At the r2SCAN level, molybdenum monophosphide in No. 187 (WC-type structure, in tension along [0001], other stresses relaxed) shows a bond distance r_Mo–P (bond with the largest elongation, ε<sub>tensile</sub> = 0%) of 2.453 Å, a bond distance r_Mo–P (bond with the largest elongation, ε<sub>tensile</sub> = 1%) of 2.459 Å, a bond distance r_Mo–P (bond with the largest elongation, ε<sub>tensile</sub> = 2.5%) of 2.469 Å, a bond distance r_Mo–P (bond with the largest elongation, ε<sub>tensile</sub> = 5%) of 2.486 Å, a bond distance r_Mo–P (bond with the largest elongation, ε<sub>tensile</sub> = 7.5%) of 2.503 Å and a bond distance r_Mo–P (bond with the largest elongation, ε<sub>tensile</sub> = 10%) of 2.519 Å.